hexagonal Mn5Si3 in P63/mcm, (11-22) surface | DFT (r2SCAN) | vacuum work function 4.27 eV